Compound & Symmetry & Functional & Result \\
\hline
Ca$_{4}$AsI$_{5}$ & #12 & r2SCAN+rVV10 & electron effective mass for density of states calculations 1.4 mₑ; conduction-band effective DOS at 300 K 4e+19 per cm³; splitting between the lowest and second-lowest conduction bands 0.35 eV; hole mass 1.1 mₑ; m$_{dh}$* 2.0 mₑ; hole effective density of states (Nv) at 300 K 7.3e+19 per cm³ \\
La3PuO8 & Cmcm & DFT (r2SCAN) & electron effective mass for density of states calculations 12 mₑ; conduction-band effective DOS at 300 K 1.1e+21 per cm³; ΔE to next CB (same spin) 0.00 eV; hole mass 4.1 mₑ; m$_{dh}$* 5.5 mₑ; hole effective density of states (Nv) at 300 K 3.3e+20 per cm³ \\
NaInNpBr$_{6}$ (sodium indium neptunium bromide) & #163 & r2SCAN+rVV10 & electron effective mass for density of states calculations 12 mₑ; conduction-band effective DOS at 300 K 1.1e+21 per cm³; ΔE to next CB (same spin) 0.00 eV; spin splitting between the conduction band edges 0.67 eV; hole mass 0.84 mₑ; m$_{dh}$* 0.51 mₑ \\
Cs$_{2}$RbMgH$_{5}$ (cesium rubidium magnesium hydride) & #71 & DFT (r2SCAN) & electron effective mass for density of states calculations 0.59 mₑ; conduction-band effective DOS at 300 K 1.1e+19 per cm³; splitting between the lowest and second-lowest conduction bands 1.11 eV; hole mass 1.4 mₑ; m$_{dh}$* 2.0 mₑ; hole effective density of states (Nv) at 300 K 7e+19 per cm³ \\
Gd$_{2}$V$_{2}$O$_{7}$ (gadolinium vanadium oxide) & #227 & r2SCAN+U & electron effective mass for density of states calculations 0.57 mₑ; conduction-band effective DOS at 300 K 1.1e+19 per cm³; ΔE to next CB (same spin) 0.00 eV; spin splitting between the conduction band edges 1.03 eV; hole mass 10 mₑ; m$_{dh}$* 15 mₑ \\
Sc$_{3}$SbO$_{7}$ & #63 & DFT (r2SCAN) & electron effective mass for density of states calculations 2.7 mₑ; conduction-band effective DOS at 300 K 1.1e+20 per cm³; splitting between the lowest and second-lowest conduction bands 0.28 eV; hole mass 1.5 mₑ; m$_{dh}$* 1.7 mₑ; hole effective density of states (Nv) at 300 K 5.5e+19 per cm³ \\
(NH4)4P4S8·2H2O & Pbam & r2SCAN+rVV10 & electron effective mass for density of states calculations 3.8 mₑ; conduction-band effective DOS at 300 K 1.9e+20 per cm³; splitting between the lowest and second-lowest conduction bands 0.00 eV; hole mass 3.1 mₑ; m$_{dh}$* 3.3 mₑ; hole effective density of states (Nv) at 300 K 1.5e+20 per cm³ \\
SrAuScTe$_{3}$ (strontium gold scandium telluride) & #62 & r2SCAN+rVV10 & electron effective mass for density of states calculations 2.1 mₑ; conduction-band effective DOS at 300 K 7.4e+19 per cm³; splitting between the lowest and second-lowest conduction bands 0.00 eV; hole mass 0.40 mₑ; m$_{dh}$* 0.55 mₑ; hole effective density of states (Nv) at 300 K 1e+19 per cm³ \\
Na7PaO6 & R3 & DFT (r2SCAN) & electron effective mass for density of states calculations 0.63 mₑ; conduction-band effective DOS at 300 K 1.3e+19 per cm³; splitting between the lowest and second-lowest conduction bands 0.47 eV; hole mass 4.6 mₑ; m$_{dh}$* 12 mₑ; hole effective density of states (Nv) at 300 K 1e+21 per cm³ \\
Ba$_{2}$PbTeO$_{6}$ & #12 & DFT (r2SCAN) & electron effective mass for density of states calculations 0.53 mₑ; conduction-band effective DOS at 300 K 9.8e+18 per cm³; splitting between the lowest and second-lowest conduction bands 2.10 eV; hole mass 0.88 mₑ; m$_{dh}$* 1.9 mₑ; hole effective density of states (Nv) at 300 K 6.3e+19 per cm³ \\
Tl$_{2}$HgVCl$_{6}$ (thallium mercury vanadium chloride) & #87 & r2SCAN+U+rVV10 & electron effective mass for density of states calculations 0.45 mₑ; conduction-band effective DOS at 300 K 7.5e+18 per cm³; ΔE to next CB (same spin) 2.37 eV; spin splitting between the conduction band edges 0.16 eV; hole mass 5.8 mₑ; m$_{dh}$* 6.0 mₑ \\
Na$_{2}$PtBr$_{6}$ (sodium platinum bromide) & #148 & r2SCAN+rVV10 & electron effective mass for density of states calculations 3.9 mₑ; conduction-band effective DOS at 300 K 1.9e+20 per cm³; splitting between the lowest and second-lowest conduction bands 0.28 eV; hole mass 5.3 mₑ; m$_{dh}$* 9.5 mₑ; hole effective density of states (Nv) at 300 K 7.3e+20 per cm³ \\
C$_{5}$H$_{12}$ClN & #14 & r2SCAN+rVV10 & electron effective mass for density of states calculations 5.4 mₑ; conduction-band effective DOS at 300 K 3.1e+20 per cm³; splitting between the lowest and second-lowest conduction bands 0.00 eV; hole mass 5.8 mₑ; m$_{dh}$* 7.7 mₑ; hole effective density of states (Nv) at 300 K 5.4e+20 per cm³ \\
Cs$_{2}$KU$_{2}$O$_{7}$ (cesium potassium uranium oxide) & #63 & r2SCAN+U & electron effective mass for density of states calculations 33 mₑ; conduction-band effective DOS at 300 K 4.7e+21 per cm³; ΔE to next CB (same spin) 0.00 eV; spin splitting between the conduction band edges 0.04 eV; m$_{dh}$* 30 mₑ; hole effective density of states (Nv) at 300 K 4.2e+21 per cm³ \\
Cs$_{2}$Sr$_{2}$(CO$_{3}$)$_{3}$ & #199 & DFT (r2SCAN) & electron effective mass for density of states calculations 2.7 mₑ; conduction-band effective DOS at 300 K 1.1e+20 per cm³; splitting between the lowest and second-lowest conduction bands 0.00 eV; hole mass 10 mₑ; m$_{dh}$* 12 mₑ; hole effective density of states (Nv) at 300 K 1e+21 per cm³ \\
Ru3Al2Si3 & P-1 & DFT (r2SCAN) & electron effective mass for density of states calculations 1.1 mₑ; conduction-band effective DOS at 300 K 2.9e+19 per cm³; splitting between the lowest and second-lowest conduction bands 0.44 eV; hole mass 0.20 mₑ; m$_{dh}$* 0.24 mₑ; hole effective density of states (Nv) at 300 K 2.9e+18 per cm³ \\